DFT results

Compound	Symmetry	System	Method	Remark	Result
amorphous InGaZnO_x (In/Ga/Zn molar ratio 3/1/1)	-	O atom (bonded to 2 Ga and 1 Zn at 1.80 to 1.95 Å), pristine, quenched model 2	r2SCAN	such values missed their lab check; a learned potential made the glass	¹⁷O quadrupole coupling C_Q (eQV_zz/h) 4.80 MHz; asymmetry parameter of the nuclear quadrupole interaction 0.65
gas-phase dissociation AlMe3(NHMe2)⁺ → AlMe2(NHMe2)⁺ + CH3	-	-	ωB97M-V//ωB97X-D3(BJ)	not checked against measurements	fragmentation energy at 0 K 0.51 eV
amorphous InGaZnO4 (cooled at 3 K/ps)	-	In atom (bonded to 6 O; 3.60 Å from the defect) at an O vacancy (charge 0; the missing O was bonded to 1 In, 1 Ga and 2 Zn; nearest metals Ga at 1.6 Å, Zn at 1.9 Å, Zn at 2.5 Å, In at 2.5 Å and Ga at 3.5 Å)	LAK on r2SCAN geometries	such values missed their lab check, which had only other elements; a learned potential made the glass	¹¹⁵In NQCC (C_Q) -131 MHz
bare TiN(100)	-	reaction [C5H7O2]* + Mo(MeCp)(CO)2(NO) → [C5H7O2]Mo(MeCp)(CO)(NO)* + CO (Mo(MeCp)(CO)2(NO) = dicarbonyl(methylcyclopentadienyl)(nitrosyl)molybdenum) at a full inhibitor layer of acetylacetone (enol) (bound by Hacac → C5H7O2* + ½ H2; 3.4 per nm²), less one molecule per cell,, 1.78 nm² cell, gas at 10 Pa	transition-state theory on optB88-vdW//r2SCAN+rVV10	not checked against measurements; an unconfirmed saddle; other bonds change too; with estimated vibrations	base-10 logarithm of the per-site net rate in s⁻¹ at 150 °C, assuming no competing reactions -19.3; base-10 logarithm of the per-site net rate in s⁻¹ at 250 °C, assuming no competing reactions -16.3; base-10 logarithm of the per-site net rate in s⁻¹ at 350 °C, assuming no competing reactions -14.2
bare Ta(110) substrate	-	ordered monolayer of the thiol C10H5F17S (R-SH → RS* + ½ H2, R = 1H,1H,2H,2H-perfluorodecyl), packing density 3.26 molecules/nm², 1 per supercell	rev-vdW-DF2	-	total number of gauche linkages in the tails 0 per cell; mean count of surface attachment bonds 4 per molecule; avg. bond length, adsorbate S to substrate Ta 2.59 Å
Lu(C5H5)3 in the solid state	-	molecular crystal, space group P212121, 4 formula units per primitive cell, hypothetical packing copied from the Yb analogue	rev-vdW-DF2	-	mean r(Lu–C) 2.632 Å; intermolecular d_min(C···H) 2.65 Å; closest approach of hydrogen atoms in different molecules 2.20 Å; closest approach of carbon atoms in different molecules 3.37 Å; intermolecular d_min(Lu···C) 3.99 Å
antipolar orthorhombic (Pbca) Hf0.5Zr0.5O2 with Gd on 6.25% of the cation sites and compensating vacancies on 1.56% of the O sites	-	clamped to the polar phase's (111) plane at -1% biaxial strain, in its own lowest orientation, one quasi-random Hf15Zr15Gd2O63 cell	r2SCAN+rVV10	-	Q_Bader(Gd), mean 2.19 e; Q_Bader(Hf), mean 2.73 e; Q_Bader(Zr), mean 2.68 e; Q_Bader(O), mean -1.36 e
COH adsorbed on Hf/N-terminated HfN(100)	-	-	r2SCAN+rVV10//rev-vdW-DF2	the same calculation in rev-vdW-DF2 missed its lab check; the program warned about an electronic state	E_f [CH4(g)/H2O(g)/H2(g) reference] 2.68 eV
Cu (FCC) Sigma 11 (995)/(-3 -3 13)[1-10] asymmetric tilt GB	-	-	r2SCAN	not checked against measurements; the work of separation may be too high; may not be converged; may depend on the cell's size	ideal work of separation 3.00 J/m2
SiCl4 adsorbed on the clean La2O3(0001) surface of the hexagonal phase	-	adsorbed as the whole molecule, 0.83 per square nanometre	RPA+rSE@PBEsol//r2SCAN+rVV10	not checked against measurements; at best metastable, as a reacted form is lower in r2SCAN+rVV10	adsorption energy (negative if bound) -1.49 eV
β-Si3N4(0001) with mixed OH/NH termination (6.0 and 6.0 groups per nm², respectively)	-	reaction Mo(C6H6)2 → Mo(C6H6)* + C6H6, A = 1.50 nm² per cell	optB88-vdW//r2SCAN+rVV10	r2SCAN+rVV10 missed its lab check on barriers; a lower path may exist; a structure isn't fully relaxed; from a constrained structure, not a true saddle; the slab has a lower form	transition-state level, with the zero of energy at the separated reactants 1.97 eV
La,Y-codoped t-HfO2 (P42/nmc) with 6.25% La and 6.25% Y on the cation sublattice and 3.12% of O sites vacant for charge compensation	-	fully relaxed, single Hf28La2Y2O62 SQS	PBEsol	not checked against measurements; the tetragonal cell is distorted, and is tetragonal only on average	average high-frequency dielectric constant ε∞ 5.07
ScAg4	I4/m	structure optimized with r2SCAN	r2SCAN + Boltzmann transport with a constant mean free path	not checked against measurements	transverse orbital magnetoresistance ratio averaged over three axes for field times mean free path of 100 T nm 1.2 %; transverse orbital magnetoresistance ratio averaged over three axes for field times mean free path of 1000 T nm 31 %; longitudinal orbital MR ratio [ρ(B) − ρ(0)]/ρ(0) at Bℓ = 100 T nm, three-axis mean 0.74 %; longitudinal orbital MR ratio [ρ(B) − ρ(0)]/ρ(0) at Bℓ = 1000 T nm, three-axis mean 16 %
anatase polymorph of TiO2	-	-0.5% biaxially strained (100) film, Imma structure	HSE06 on r2SCAN+rVV10 geometries	not checked against measurements	calculated band-gap energy 3.7 eV
the reaction CH3CHCH* → CH3CCH* + H* on Co(0001)	-	-	rev-vdW-DF2	not checked against measurements	surface reaction energy ΔE, each adsorbate in its own cell -0.74 eV
amorphous In-Ga-Zn oxide (In:Ga:Zn = 3:1:2)	-	Ga atom (bonded to 4 O; 3.09 Å from the defect) at an O vacancy (charge +2; the missing O was bonded to 1 In, 1 Ga and 2 Zn; nearest metals Zn at 2.6 Å, Zn at 2.9 Å, Ga at 3.1 Å, In at 3.1 Å and In at 3.4 Å)	LAK on r2SCAN geometries	such values missed their lab check; a learned potential made the glass; includes a lasting rearrangement of the glass; the sign means little, as η is near 1	NQCC C_Q for Ga-71 11.3 MHz